Computed values

At the PET-MAD-S 1.6 (machine-learned potential) level, InIr2Zr (I4/mmm) (remark: without LO-TO splitting) shows a highest optical phonon frequency at Γ of 216 cm^-1. According to HSE, a neutral Se vacancy (6-fold site) in SrAg5Se4 (Immm) (30-atom cell, from the pure elements) (remark: doubtful: it includes the strain energy of another functional's geometry) has a defect formation enthalpy ΔHf of 1.6 eV. At the r²SCAN level, the point defect Sc_Pb^× in BiPb2ScO6 (P2_1/c) (pure-element reservoirs, 40-atom supercell) (remark: doubtful: the cell isn't fully relaxed) shows a defect formation enthalpy ΔHf of -4.9 eV. At the HSE level, the (010) face of Al3Ga2P4As (Imm2) (film thickness 5.8 Å) shows a theoretical energy band gap of 1.1 eV. At the r²SCAN level, the point defect Va_Hf^× in ordered Hf0.5Zr0.5O2 (I4_1md) (48-atom host supercell) shows a theoretical largest eigenvalue gap in the neighborhood of the Fermi level of 3.106 eV and a theoretical gap between the highest occupied and lowest unoccupied levels of 0.916 eV. According to HSE, a neutral O vacancy (next to 4 Eu) in Eu2Sn2O7 (Fd-3m) (44-atom cell) has a net spin magnetization integrated over the cell of 50 μ_B and a highest spin moment of any atom of 6.207 μ_B. According to r²SCAN, Pt3Au (Pmmm) has an average volume per atom of 16 Å3/atom. According to r²SCAN, the (11-20) face of ordered In0.25Al0.75N (R3m) (film thickness 4.8 Å) has a theoretical Eg^dir of 1.252 eV. At the HSE level, the (100) face of MoTi (Pmmn) (film thickness 4.4 Å) shows a theoretical energy band gap of 0.0 eV. At the BLYP level, the point defect Al_Y^× in Al2ZnCuY (I4mm) (25-atom host supercell) (remark: doubtful: the average over energy may be far from the value at the Fermi level itself, and can even change the other way) shows an electronic density of states near the Fermi level (within about 0.4 eV) of 0.369 states/eV per atom. At the rev-vdW-DF2 level, the (100) surface of orthorhombic NiGe (Pnma) (10.6 Å film) shows a vacuum work function of 4.8 eV. According to SevenNet-l3i5 (machine-learned potential), Cd2Hg2ZnTe5 (I-4m2) has a Voigt–Reuss–Hill shear modulus of 13.27 GPa, an isotropic Young's modulus in the Voigt–Reuss–Hill (VRH) scheme of 35.38 GPa, a single-crystal elastic constant C11 of 57.24 GPa, a single-crystal elastic constant C12 of 18.27 GPa, a single-crystal elastic constant C13 of 30.47 GPa and a single-crystal elastic constant C33 of 45.99 GPa.